With r2SCAN + spin-orbit coupling, we obtain for n-type conduction in tetragonal AlNaSi (space group No. 129) (remark: The undoped crystal's own electrons and holes change the coefficient by 10 μV/K or more up to 10²⁰ per cm³ at 300 K, up to 10²⁰ at 600 K and up to 10²⁰ at 900 K, and the second set's often at heavier doping and lower temperature too. Those values, of which some even have their sign reversed, hang on the overlap, and on giving electrons and holes the same relaxation time. r2SCAN can close a real gap. HSE06 gives these bands no gap) an absolute Seebeck coefficient S(T = 300 K) at doping level N = 1e+18 cm⁻³ of 42 μV/K, an absolute Seebeck coefficient S(T = 300 K) at doping level N = 1e+19 cm⁻³ of 41 μV/K, an absolute Seebeck coefficient S(T = 300 K) at doping level N = 1e+20 cm⁻³ of 36 μV/K and an absolute Seebeck coefficient S(T = 300 K) at doping level N = 1e+21 cm⁻³ of -21 μV/K.

With r2SCAN + spin-orbit coupling, we obtain for n-type conduction in monoclinic TaSnF7 (space group No. 11) (remark: The electrons are so heavy that they may hop rather than move in bands, which the calculation assumes) an absolute Seebeck coefficient S(T = 300 K) at doping level N = 1e+18 cm⁻³ of -678 μV/K, an absolute Seebeck coefficient S(T = 300 K) at doping level N = 1e+19 cm⁻³ of -481 μV/K, an absolute Seebeck coefficient S(T = 300 K) at doping level N = 1e+20 cm⁻³ of -287 μV/K and an absolute Seebeck coefficient S(T = 300 K) at doping level N = 1e+21 cm⁻³ of -120 μV/K.

Calculations on n-type conduction in tetragonal MoMgO4 (space group No. 141) with HSE06 + spin-orbit coupling yield an absolute Seebeck coefficient S(T = 300 K) at doping level N = 1e+18 cm⁻³ of -554 μV/K, an absolute Seebeck coefficient S(T = 300 K) at doping level N = 1e+19 cm⁻³ of -358 μV/K, an absolute Seebeck coefficient S(T = 300 K) at doping level N = 1e+20 cm⁻³ of -174 μV/K and an absolute Seebeck coefficient S(T = 300 K) at doping level N = 1e+21 cm⁻³ of -78 μV/K.

With r2SCAN + spin-orbit coupling, we obtain for n-type conduction in monoclinic CaHfP2O8 (space group No. 12) an absolute Seebeck coefficient S(T = 300 K) at doping level N = 1e+18 cm⁻³ of -552 μV/K, an absolute Seebeck coefficient S(T = 300 K) at doping level N = 1e+19 cm⁻³ of -355 μV/K, an absolute Seebeck coefficient S(T = 300 K) at doping level N = 1e+20 cm⁻³ of -172 μV/K and an absolute Seebeck coefficient S(T = 300 K) at doping level N = 1e+21 cm⁻³ of -63 μV/K.

Calculations on n-type conduction in rock-salt YSb (space group No. 225) with r2SCAN + spin-orbit coupling (remark: The undoped crystal's own electrons and holes change the coefficient by 10 μV/K or more up to 10²⁰ per cm³ at 300 K, up to 10²¹ at 600 K and up to 10²¹ at 900 K, and the second set's often at heavier doping and lower temperature too. Those values hang on the overlap, and on giving electrons and holes the same relaxation time. r2SCAN can close a real gap. HSE06 gives these bands no gap) yield an absolute Seebeck coefficient S(T = 300 K) at doping level N = 1e+18 cm⁻³ of -8 μV/K, an absolute Seebeck coefficient S(T = 300 K) at doping level N = 1e+19 cm⁻³ of -8 μV/K, an absolute Seebeck coefficient S(T = 300 K) at doping level N = 1e+20 cm⁻³ of -9 μV/K and an absolute Seebeck coefficient S(T = 300 K) at doping level N = 1e+21 cm⁻³ of -11 μV/K.

With r2SCAN + spin-orbit coupling, we obtain for n-type conduction in triclinic Hf3Y4O12 (space group No. 2) an absolute Seebeck coefficient S(T = 300 K) at doping level N = 1e+18 cm⁻³ of -616 μV/K, an absolute Seebeck coefficient S(T = 300 K) at doping level N = 1e+19 cm⁻³ of -419 μV/K, an absolute Seebeck coefficient S(T = 300 K) at doping level N = 1e+20 cm⁻³ of -236 μV/K and an absolute Seebeck coefficient S(T = 300 K) at doping level N = 1e+21 cm⁻³ of -82 μV/K.

Calculations on n-type conduction in hexagonal Rb3As (space group No. 194) with HSE06 + spin-orbit coupling yield an absolute Seebeck coefficient S(T = 300 K) at doping level N = 1e+18 cm⁻³ of -254 μV/K, an absolute Seebeck coefficient S(T = 300 K) at doping level N = 1e+19 cm⁻³ of -96 μV/K and an absolute Seebeck coefficient S(T = 300 K) at doping level N = 1e+20 cm⁻³ of -29 μV/K.

With r2SCAN + spin-orbit coupling, we obtain for p-type transport in hexagonal CaSO4 (space group No. 181) an absolute Seebeck coefficient S(T = 300 K) at doping level N = 1e+18 cm⁻³ of 670 μV/K, an absolute Seebeck coefficient S(T = 300 K) at doping level N = 1e+19 cm⁻³ of 472 μV/K, an absolute Seebeck coefficient S(T = 300 K) at doping level N = 1e+20 cm⁻³ of 278 μV/K and an absolute Seebeck coefficient S(T = 300 K) at doping level N = 1e+21 cm⁻³ of 112 μV/K.

Calculations on n-type conduction in monoclinic Al2GaTe3 (space group No. 12) with r2SCAN + spin-orbit coupling yield an absolute Seebeck coefficient S(T = 300 K) at doping level N = 1e+18 cm⁻³ of -537 μV/K, an absolute Seebeck coefficient S(T = 300 K) at doping level N = 1e+19 cm⁻³ of -340 μV/K, an absolute Seebeck coefficient S(T = 300 K) at doping level N = 1e+20 cm⁻³ of -158 μV/K and an absolute Seebeck coefficient S(T = 300 K) at doping level N = 1e+21 cm⁻³ of -54 μV/K.

Calculations on n-type conduction in melilite-type ZnSr2Ge2OS6 with HSE06 + spin-orbit coupling yield an absolute Seebeck coefficient S(T = 300 K) at doping level N = 1e+18 cm⁻³ of -335 μV/K, an absolute Seebeck coefficient S(T = 300 K) at doping level N = 1e+19 cm⁻³ of -154 μV/K and an absolute Seebeck coefficient S(T = 300 K) at doping level N = 1e+20 cm⁻³ of -62 μV/K.

Calculations on n-type conduction in rhombohedral DyTlS2 (space group No. 166) with r2SCAN + spin-orbit coupling yield an absolute Seebeck coefficient S(T = 300 K) at doping level N = 1e+18 cm⁻³ of -624 μV/K, an absolute Seebeck coefficient S(T = 300 K) at doping level N = 1e+19 cm⁻³ of -426 μV/K, an absolute Seebeck coefficient S(T = 300 K) at doping level N = 1e+20 cm⁻³ of -231 μV/K and an absolute Seebeck coefficient S(T = 300 K) at doping level N = 1e+21 cm⁻³ of -69 μV/K.

With HSE06 + spin-orbit coupling, we obtain for n-type conduction in monoclinic AlSr2SiP (space group No. 11) an absolute Seebeck coefficient S(T = 300 K) at doping level N = 1e+18 cm⁻³ of -544 μV/K, an absolute Seebeck coefficient S(T = 300 K) at doping level N = 1e+19 cm⁻³ of -347 μV/K, an absolute Seebeck coefficient S(T = 300 K) at doping level N = 1e+20 cm⁻³ of -163 μV/K and an absolute Seebeck coefficient S(T = 300 K) at doping level N = 1e+21 cm⁻³ of -41 μV/K.

With r2SCAN + spin-orbit coupling, we obtain for p-type transport in monoclinic MgBaP2O7 (space group No. 14) (remark: The holes are so heavy that they may hop rather than move in bands, which the calculation assumes) an absolute Seebeck coefficient S(T = 300 K) at doping level N = 1e+18 cm⁻³ of 752 μV/K, an absolute Seebeck coefficient S(T = 300 K) at doping level N = 1e+19 cm⁻³ of 553 μV/K, an absolute Seebeck coefficient S(T = 300 K) at doping level N = 1e+20 cm⁻³ of 355 μV/K and an absolute Seebeck coefficient S(T = 300 K) at doping level N = 1e+21 cm⁻³ of 154 μV/K.

Calculations on p-type transport in hexagonal Nb3YS6 (space group No. 193) with HSE06 + spin-orbit coupling yield an absolute Seebeck coefficient S(T = 300 K) at doping level N = 1e+18 cm⁻³ of 413 μV/K, an absolute Seebeck coefficient S(T = 300 K) at doping level N = 1e+19 cm⁻³ of 222 μV/K, an absolute Seebeck coefficient S(T = 300 K) at doping level N = 1e+20 cm⁻³ of 83 μV/K and an absolute Seebeck coefficient S(T = 300 K) at doping level N = 1e+21 cm⁻³ of 39 μV/K.

Calculations on electrons in Bi3SbTe6 (space group R-3m) with HSE06 + spin-orbit coupling yield an absolute Seebeck coefficient S(T = 300 K) at doping level N = 1e+18 cm⁻³ of -100 μV/K, an absolute Seebeck coefficient S(T = 300 K) at doping level N = 1e+19 cm⁻³ of -191 μV/K and an absolute Seebeck coefficient S(T = 300 K) at doping level N = 1e+20 cm⁻³ of -48 μV/K.

With HSE06 + spin-orbit coupling, we obtain for n-type conduction in cubic TaYBa2O6 (space group No. 225) an absolute Seebeck coefficient S(T = 300 K) at doping level N = 1e+18 cm⁻³ of -539 μV/K, an absolute Seebeck coefficient S(T = 300 K) at doping level N = 1e+19 cm⁻³ of -344 μV/K, an absolute Seebeck coefficient S(T = 300 K) at doping level N = 1e+20 cm⁻³ of -171 μV/K and an absolute Seebeck coefficient S(T = 300 K) at doping level N = 1e+21 cm⁻³ of -68 μV/K.